| compound | case | functional | remark | ΔΦ_B for electrons (P away from electrode − P toward electrode) [eV] |
|---|---|---|---|---|
| short-circuited Pt/PbTiO3/Pt heterostructure (tetragonal P4mm film, all layers (001)-oriented) | 17 cation planes thick, ending in TiO2, fcc Pt strained to fit the film, abrupt single-domain model, with Sn in place of all the outermost cations at its top interface, at the bottom electrode | LDA on r2SCAN+rVV10 geometries | the same calculation in r2SCAN+rVV10 missed its lab check; carriers spilled into the film in r2SCAN+rVV10, so barriers and fields reflect a pinned band edge, not the interface; includes any change in the interface's bonding | 0.65 |